First-principles data

According to r²SCAN+rVV10 with HSE06 band edges, CsBr(110) with an In(101) overlayer (remark: this method failed a lab check: a barrier's change between two metals on one substrate) has an electron barrier of 2.55 eV and a hole barrier of 3.02 eV. According to r2SCAN, NiTa2N3 [P63/mcm] has a volume of 10.1 Å³ per atom. According to r2SCAN, CaCdHf2O6 [Pmc2_1] has a formation energy of -3.21 eV per atom. According to r²SCAN+rVV10, Cu3Al(100) with an IrO2(100) overlayer has a work of separation of 3.42 J/m², a shortest distance across of 1.70 Å and a contact potential of 1.12 eV. According to HSE06, K2La2ZrO6 [Cmcm] has a calculated least direct gap of 5.17 eV and a calculated band gap with spin-orbit coupling of 5.16 eV. At the r²SCAN+rVV10 with HSE06 band edges level, R-3m RbDyS2(0001) on P42/nmc ZrO2(101) (remark: 4f levels left out) shows a valence offset (film less substrate) of 5.06 eV and a conduction offset (film less substrate) of 2.50 eV. At the r2SCAN level, the TiAl/CdSe(10-10) metal-semiconductor junction shows an interface energy of 0.180 J/m². According to r²SCAN+rVV10 with HSE06 band edges, Nd2O2Se(01-11) with a LaOF(100) overlayer, fit 3 (remark: 4f levels left out) has a valence offset (film less substrate) of -2.23 eV and a conduction offset (film less substrate) of 1.18 eV.